- a shorted capacitor of wurtzite ZnO (0001) between Re(0001) electrodes, 8 cation planes thick, hcp Re strained to fit the film, single domain: HSE06 band edges on the r2SCAN+rVV10 line-up (remark: this method missed its lab check; an interface reacted; a band edge is near the Fermi level in r2SCAN+rVV10, so carriers may spill into the film) φ_Bn at the interface where P points from the electrode into the film -0.41 eV, electron barrier Φ_e at the interface with positive bound polarization charge 0.40 eV, φ_Bp at the interface where P points from the electrode into the film 2.96 eV, hole barrier Φ_h at the interface with positive bound polarization charge 2.14 eV
- bare bixbyite Y2O3(111), C atom (in CHO2; bonded to H and 2 O) of reacted HCOOH (split into CHO2 (on Y) and H (on O)), coverage 0.52 per nm²: r2SCAN on r2SCAN+rVV10 geometries (remark: other products may be lower) ground-state partial charge on C from Bader analysis 1.66 e
- amorphous InGaO_x (In/Ga = 1/2), Ga atom (with a share of the trapped electrons; neighbours O at 1.92, 1.94, 2.00 and 2.04 Å; nearest metal Ga at 2.49 Å; 3.25 Å from the defect) at interstitial H (charge -1; as a hydroxyl; nearest metals Ga at 2.4 Å, In at 2.6 Å, Ga at 2.7 Å, Ga at 2.8 Å and Ga at 3.1 Å): r2SCAN ΔSCF (remark: not checked against measurements; a learned potential made the glass; metals trap two of the electrons, and in HSE06 such forms are almost never as stable as charge +1; includes a lasting rearrangement of the glass; without the cell's charged background, about 0.2 eV higher per unit of positive charge) Ga 2p XPS binding energy shift vs. the mean over Ga atoms in the defect-free film -0.25 eV
- HfZrO4 [Pc], Y on Hf's site next to a vacancy of O, polar orthorhombic phase, Hf and Zr in alternate (001) planes, charge 0, spin 1/2, on the O site with 2 Hf and 1 Zr at a mean 2.11 Å, about C1 symmetry, nucleus: O with 2 Zr at 2.08 to 2.19 Å, 1 Hf at 2.10 Å and 1 Y at 3.02 Å, 4.75 Å from the atom with the most spin: r2SCAN on HSE06 geometries (remark: in a test radical the isotropic part was over 25% off the all-electron value) Fermi contact hyperfine coupling a_iso of ¹⁷O -11.4 MHz, ¹⁷O anisotropic hfi parameter (A∥ − a)/2 -3.25 MHz
- amorphous InGaZn4O7 with an amorphous Al2O3 overlayer, added O atom (bonded to 3 In at 2.06 to 2.13 Å; 2.2 Å into the amorphous InGaZn4O7 from the interface) at interstitial O (charge -2; 2.2 Å into the amorphous InGaZn4O7 from the interface) in a stack: HSE06 ΔSCF (remark: atoms' shifts narrowly missed their lab check; one small model of the interface; includes a wider rearrangement of the stack) O 1s core-level shift with respect to the mean binding energy in the interior of a-InGaZn4O7 without the defect -1.12 eV
- amorphous In-Ga-Zn-O (In:Ga:Zn = 1:3:6), O atom (bonded to 1 In, 1 Ga and 1 Zn at 1.85 to 2.05 Å), pristine, quenched model 6: r2SCAN with semicore states (remark: such values missed their lab check; a learned potential made the glass) NQCC C_Q for ¹⁷O 5.21 MHz
- gaseous VCl3(NEt2)⁻, triplet, anion of: trichloro(diethylamido)vanadium: ωB97M-V//ωB97X-D3(BJ) (remark: the singlet is spin-contaminated, so the true gap is probably about twice this) triplet-to-singlet electronic energy change 0.52 eV
- the reaction Ti(N(CH3)2)2Cl2* → Ti(N(CH3)2)2Cl* + Cl* on Al-terminated Al3Ti(110) precovered with 5.0 C2H5 per nm², 1.4 nm² cell: r2SCAN+rVV10//rev-vdW-DF2 (remark: the same calculation in rev-vdW-DF2 missed its lab check on clean surfaces' barriers; only an estimate, as no saddle converged) transition-state energy relative to the adsorbed reactant 0.72 eV, transition-state energy relative to the gas-phase reactant 0.17 eV
- 4H-silicon carbide, Si-on-C antisite defect next to Mg at the Si position, h site of Si, k site of C, net magnetization 2 μB in the +2 charge state and 1 μB in the +1 charge state, +2 charge state in a metastable structure: DFT-r2SCAN (remark: it has rearranged away from the named sites; one charge is never the lowest (negative U); this method missed its lab check) double donor level (2+/+) above E_v 0.38 eV, double donor level (2+/+) below E_c 2.22 eV
- diamond cubic silicon, Sr on a lattice site, 1×10²⁰ defects per cm³ in the +1 charge state, 1 unpaired spin each, Sr displaced from the lattice site, without phonon-carrier scattering: HSE06 (partly with r2SCAN force constants) + T-matrix and Boltzmann transport (remark: the same calculation in r2SCAN missed its lab check on dopants that give free carriers; leaves out scattering by the defect's spin or reorientation; rough, as its spin state depends on the k-points; rough, as an atom is too loosely held to be harmonic) phononic thermal conductivity k_ph at 200 K 62.2 W m⁻¹ K⁻¹, phononic thermal conductivity k_ph at 400 K 39.2 W m⁻¹ K⁻¹, phononic thermal conductivity k_ph at 600 K 30.2 W m⁻¹ K⁻¹
- Ta substituting for one Si atom at a depth of 0.4 Å in Sc-terminated ScSi(010), in the c < a < b setting: BEEF-vdW on rescaled rev-vdW-DF2 geometries (remark: the same calculation in rev-vdW-DF2 missed its lab check on pure metals; reference state: run without spin, though it may be magnetic) solute segregation energy (zero at the corresponding site 5.4 Å deep, negative where this site is more stable) -0.22 eV
- amorphous SiO2 slab with an areal density of 4.1 OH per nm², etch step (*O)2SiF2 + HF(g) + NH3(g) → (*O)SiF3 + *OH + NH3(g) (HF breaking the Si-O back bond, with NH3 as the proton's relay; once the site has reacted with 1 HF), starting geometry around one Si atom: Si-F bonds of 1.57 and 1.57 Å, Si-O bonds of 1.61 and 1.61 Å, in a cell of 1.45 nm²: transition-state theory on ωB97M-V//r2SCAN+rVV10 with a CCSD(T) cluster correction (remark: r2SCAN+rVV10 missed its lab check on barriers; one patch of a glass that a learned potential made; one site of one small amorphous model; the products lie above the transition state; the surface is metastable, as it has a lower form) log10 of the first-order rate constant in s⁻¹ for reaction of the adsorbed reactant at 25 °C 3.1, log10 of the first-order rate constant in s⁻¹ for reaction of the adsorbed reactant at 250 °C 7.3, log10 of the first-order rate constant in s⁻¹ for reaction of the adsorbed reactant at 600 °C 9.6
- bare Pt(111), surface Pt atom (bonded to 9 Pt, and to Cl of the adsorbate; level with the adsorbate-free surface's top heavy atom; one of 6 alike) beside reacted Cl2 (split into 2 × Cl (on Pt)), coverage 0.94 per nm²: r2SCAN on r2SCAN+rVV10 geometries (remark: other products may be lower) ground-state partial charge on Pt from Bader analysis 0.06 e, Bader charge of Pt with the core hole (hole charge included) 0.10 e
- amorphous InZnO_x (In/Zn = 5/1), In atom (bonded to 5 O and 1 H; to 5 O without the defect; 1.80 Å from the defect) at an O vacancy holding one H (charge +1; as H on metal; the missing O was bonded to 3 In and 1 Zn; nearest metals In at 1.8 Å, In at 2.0 Å, Zn at 2.2 Å, In at 2.4 Å and In at 3.4 Å): DFT-r2SCAN (remark: not checked against measurements; a learned potential made the glass; includes a lasting rearrangement of the glass; without the cell's charged background, about 0.2 eV higher per unit of positive charge; with the core hole its sign may differ) In 1s BE shift (initial state only) vs. mean In BE of the defect-free film 0.31 eV, initial-state indium 1s core-electron binding energy minus that of the same atom without the defect 0.11 eV
- gaseous Ru(NMe2)2, name: bis(dimethylamido)ruthenium: CCSD(T)//ωB97X-D3(BJ) (remark: not checked against measurements; a ground state's spin is unsure) adiabatic electron affinity 0.99 eV, vertical electron detachment energy of the anion 1.31 eV
- gaseous SbMe2(OiPr), name: isopropoxodimethylantimony: binary-encounter-Bethe (BEB) theory on G0W0 levels//ωB97X-D3(BJ) (remark: not checked against measurements) peak position of the electron-impact ionization cross section 70 eV